DFT results

CsCl-type VRu
functional: BEEF-vdW
D(E) averaged from about 0.4 eV below to about 0.4 eV above EF: 1.767 states/eV per atom

cubic perovskite potassium tantalate, +1.5% axial strain along [110] at fixed cross-section
functional: HSE06+BSE
589 nm refractive index with excitonic contributions included: 2.394
experiment: unstrained KTaO3 (cubic, Pm-3m): refractive index 2.24 (single crystal, at 623 nm)

ordered In0.5Al0.25Ga0.25S in I-42m, No. 121
functional: DFT-LDA
calculated band-gap energy: 0.00 eV

ordered Hf0.5Ti0.5Ge2 in Amm2, No. 38, biaxially strained by -2.4% in the (001) plane
functional: PET-OMat-S (machine-learned potential)
atomic volume: 16.8 Å³ per atom

Ti4WV3C4 in R3m
functional: HSE06 hybrid DFT
D(E) averaged from about 0.4 eV below to about 0.4 eV above EF: 0.483 states/eV per atom

copper germanium telluride in Imm2, No. 44, -0.75% strain applied along the [001] axis
functional: r2SCAN meta-GGA
longest Ge bond length in the first coordination shell: 2.710 Å
strain averaged over the two transverse directions: 0.289 %

PtCuAl2 in I-4m2, No. 119
functional: GGA-PBEsol
atomic volume: 13.6 Å³ per atom

C11b Ti2Pd
functional: DFT-LDA
remark: without LO-TO splitting
highest-frequency Γ mode without LO–TO splitting: 324 cm⁻¹

ordered W0.5Mo1.5Nb in Amm2, No. 38
functional: GGA-PBEsol
remark: without LO-TO splitting
highest-frequency Γ mode without LO–TO splitting: 265 cm⁻¹

TiTe in Pnma
functional: HSE06 hybrid DFT
heat of formation: -0.79 eV/atom

Mg6CdZn in I4/mmm
functional: GGA-PBEsol
minimum optical phonon frequency ω_min at the Γ point (imaginary modes negative): 77.26 cm⁻¹
ρab (phonon-limited, 300 K): 5.227 uOhm cm
300 K lattice-scattering resistivity along c: 5.150 uOhm cm
λ: 0.350
electron mean free path λ (300 K): 17.20 nm

ordered YHf0.5Ti1.5Ir2 in C222, No. 21
functional: GGA-PBEsol
heat of formation: -0.76 eV/atom